Formula, System, Theory, Remark, Core-level Hf 4f7/2 binding-energy shift (relative to the substrate's own line) [eV], Initial-state part of the Hf 4f7/2 shift (relative to the substrate's own line) [eV], Final-state (screening) part of the Hf 4f7/2 shift (relative to the substrate's own line) [eV]
amorphous HfO2 surface at a coverage of 6.7 OH per nm², "surface Hf atom (bonded to 6 O, and to Cl of the adsorbate; 3.2 Å below the adsorbate-free surface's top heavy atom) beside reacted SiMeCl3 (split into CH3Cl2Si (on O) and Cl (on Hf)), coverage 0.84 per nm²", r²SCAN ΔSCF on r²SCAN+rVV10 geometries, "its lab check passed, but had no case like this; one small patch, and a learned potential made the glass; other products may be lower; less sure for a transition metal in a compound", 0.29, 0.25, 0.04